Computed values

According to hybrid DFT (HSE06), Re on Si's site in Si2CN4 (Aea2) has a closest rhenium–nitrogen distance, charge state +2 of 1.82 Å, a displacement of Re from the lattice site in charge state +2 of 0.11 Å, a closest rhenium–nitrogen distance, charge state +1 of 1.84 Å, a displacement of Re from the lattice site in charge state +1 of 0.21 Å, a closest rhenium–nitrogen distance, charge state 0 of 1.88 Å and a displacement of Re from the lattice site in charge state 0 of 0.27 Å. According to hybrid DFT (HSE06), Re on B's site in Al7BN8 (Cm) (an ordered alloy) has a closest rhenium–nitrogen distance, charge state +1 of 1.93 Å, a displacement of Re from the lattice site in charge state +1 of 0.38 Å, a closest rhenium–nitrogen distance, charge state 0 of 2.02 Å, a displacement of Re from the lattice site in charge state 0 of 0.45 Å, a closest rhenium–nitrogen distance, charge state -1 of 2.10 Å and a displacement of Re from the lattice site in charge state -1 of 0.40 Å. At the hybrid DFT (HSE06) level, the Re_Al defect in ordered In₀.₁₂₅Al₀.₈₇₅N (Cm, #8) (an ordered alloy, on the 4b site with 4 N neighbours at a mean 1.90 Å) shows a closest rhenium–nitrogen distance, charge state +1 of 1.93 Å, a displacement of Re from the lattice site in charge state +1 of 0.24 Å, a closest rhenium–nitrogen distance, charge state 0 of 2.00 Å, a displacement of Re from the lattice site in charge state 0 of 0.34 Å, a closest rhenium–nitrogen distance, charge state -1 of 2.09 Å and a displacement of Re from the lattice site in charge state -1 of 0.21 Å.